Simulation summary

With r²SCAN, we obtain for Sr2Mg4Au3Zn intermetallic in P-4m2 a N(E_F) with SOC of 0.49 per eV per atom.
With r²SCAN, we obtain for TaRu2Be in Fm-3m a N(E_F) with SOC of 0.78 per eV per atom and a cohesive energy per atom with spin-orbit coupling (SOC) of 6.29 eV atom⁻¹.
Calculations on the hafnium nickel boride HfNi5B2 in Immm with r²SCAN yield a N(E_F) with SOC of 0.39 per eV per atom and a cohesive energy per atom with spin-orbit coupling (SOC) of 5.61 eV atom⁻¹.
With r²SCAN, we obtain for Ta2RuB2 in P4/mnc a N(E_F) with SOC of 0.43 per eV per atom and a cohesive energy per atom with spin-orbit coupling (SOC) of 7.44 eV atom⁻¹.
Calculations on the lithium magnesium uranium telluride Li2MgUTe4 in P2/m with r2SCAN+rVV10 yield a N(E_F) with SOC of 0.27 per eV per atom.
With r²SCAN, we obtain for NiIr intermetallic in Pmma a N(E_F) with SOC of 1.23 per eV per atom and a cohesive energy per atom with spin-orbit coupling (SOC) of 5.43 eV atom⁻¹.
With r²SCAN, we obtain for PtCu3Au intermetallic in C2/c a N(E_F) with SOC of 0.32 per eV per atom.
Calculations on the rhenium phosphide Re6P13 in R-3 with r²SCAN yield a N(E_F) with SOC of 0.39 per eV per atom.
With r²SCAN, we obtain for MgRh2Sn4 intermetallic in R-3m a N(E_F) with SOC of 0.42 per eV per atom.
With r²SCAN, we obtain for TiW2Mn in P4/nmm a N(E_F) with SOC of 0.48 per eV per atom and a cohesive energy per atom with spin-orbit coupling (SOC) of 5.77 eV atom⁻¹.
With r²SCAN, we obtain for V5Pt intermetallic in C2/m a N(E_F) with SOC of 0.64 per eV per atom and a cohesive energy per atom with spin-orbit coupling (SOC) of 5.04 eV atom⁻¹.
With r²SCAN, we obtain for Hf2Ni2Ga intermetallic in Cmmm a N(E_F) with SOC of 0.59 per eV per atom.
Calculations on NiAu2Ga2 intermetallic in P2_1/m with r²SCAN yield a N(E_F) with SOC of 0.35 per eV per atom.
Calculations on TbOsGa3 intermetallic in Pm-3m with r²SCAN yield a N(E_F) with SOC of 0.40 per eV per atom.
Calculations on the calcium nickel iridium antimonide Ca2NiIr3Sb4 in P-4m2 with r²SCAN yield a N(E_F) with SOC of 0.49 per eV per atom.
With r²SCAN, we obtain for MgHf3Ni8 intermetallic in R3m a N(E_F) with SOC of 0.54 per eV per atom and a cohesive energy per atom with spin-orbit coupling (SOC) of 5.12 eV atom⁻¹.
With r²SCAN, we obtain for Ag5AuZn2 intermetallic in Pbam a N(E_F) with SOC of 0.24 per eV per atom.
Calculations on La2RhPd3Sn2 intermetallic in P3m1 with r²SCAN yield a N(E_F) with SOC of 0.61 per eV per atom.
With r²SCAN, we obtain for Hf4TiIn3 intermetallic in P4/mmm a N(E_F) with SOC of 0.86 per eV per atom.
With r2SCAN+rVV10, we obtain for the mercury manganese sulfide HgMn4S8 in P-1 a N(E_F) with SOC of 0.07 per eV per atom.
With r2SCAN+rVV10, we obtain for Rb3Pu3SbSe8 in R-3m a N(E_F) with SOC of 0.75 per eV per atom.
With r²SCAN, we obtain for La3Mg3Ir2Au intermetallic in P-62m a N(E_F) with SOC of 0.66 per eV per atom.
Calculations on Sr2Au3In intermetallic in Fmmm with r²SCAN yield a N(E_F) with SOC of 0.56 per eV per atom.
With r2SCAN+rVV10, we obtain for the calcium antimonide Ca5Sb4 in Cmce a N(E_F) with SOC of 0.06 per eV per atom.
Calculations on Ca3Ir2Ge4 in C2/m with r²SCAN yield a N(E_F) with SOC of 0.45 per eV per atom.
With r²SCAN, we obtain for ZrTaW4 intermetallic in F-43m a N(E_F) with SOC of 0.46 per eV per atom and a cohesive energy per atom with spin-orbit coupling (SOC) of 7.29 eV atom⁻¹.
With r2SCAN+rVV10, we obtain for the thallium uranium selenide Tl2U3Se6 in C2/m a N(E_F) with SOC of 0.35 per eV per atom.
With r²SCAN, we obtain for Zr5Sb3P in P6_3/mcm a N(E_F) with SOC of 0.65 per eV per atom.
With r²SCAN, we obtain for Al3AuPdNiZr3 in P-6 a N(E_F) with SOC of 0.50 per eV per atom.
With r²SCAN, we obtain for the yttrium uranium zirconium nitride Y3UZr2N6 in C2/m a N(E_F) with SOC of 0.35 per eV per atom.
Calculations on Sc2Rh5SnGe2 in P4/mbm with r²SCAN yield a N(E_F) with SOC of 0.44 per eV per atom.
With r²SCAN, we obtain for ordered TaW1.5Mo0.5 in Cmmm a N(E_F) with SOC of 0.39 per eV per atom.